orthorhombic Cu3Sn(001) contact to tetragonal BaWO4(001); r²SCAN+rVV10 with HSE06 band edges (remark: this method failed a lab check: a barrier's change between two metals on one substrate); Schottky barrier to the conduction band 1.84 eV; Schottky barrier to the valence band 4.38 eV
hexagonal Mg(10-10) contact to cubic Dy2O3(110); r²SCAN+rVV10 with HSE06 band edges (remark: this method failed a lab check: a barrier's change between two metals on one substrate; 4f levels left out); Schottky barrier to the conduction band 1.05 eV; Schottky barrier to the valence band 4.44 eV
Fm-3m Al(100) on Pnma YF3(010); r²SCAN+rVV10 with HSE06 band edges (remark: this method failed a lab check: a barrier's change between two metals on one substrate); Schottky barrier to the conduction band 3.09 eV; Schottky barrier to the valence band 7.22 eV
P4/mbm Hf3Ge2(111) on P63mc AlN(10-10); r²SCAN+rVV10 with HSE06 band edges (remark: this method failed a lab check: a barrier's change between two metals on one substrate); Schottky barrier to the conduction band 2.06 eV; Schottky barrier to the valence band 3.58 eV
orthorhombic NiSi(001) contact to cubic BaSe(100); r²SCAN+rVV10 with HSE06 band edges (remark: this method failed a lab check: a barrier's change between two metals on one substrate); Schottky barrier to the conduction band 0.507 eV; Schottky barrier to the valence band 2.16 eV
Fm-3m Cu(111) on Fm-3m BaF2(111); r²SCAN+rVV10 with HSE06 band edges (remark: this method failed a lab check: a barrier's change between two metals on one substrate); Schottky barrier to the conduction band 3.27 eV; Schottky barrier to the valence band 5.57 eV
tetragonal Mo2N(001) contact to cubic CdS(100); r²SCAN+rVV10 with HSE06 band edges (remark: this method failed a lab check: a barrier's change between two metals on one substrate); Schottky barrier to the conduction band 0.451 eV; Schottky barrier to the valence band 1.66 eV
cubic Rh(111) contact to orthorhombic BaSiO3(001); r²SCAN+rVV10 with HSE06 band edges (remark: this method failed a lab check: a barrier's change between two metals on one substrate); Schottky barrier to the conduction band 3.03 eV; Schottky barrier to the valence band 3.43 eV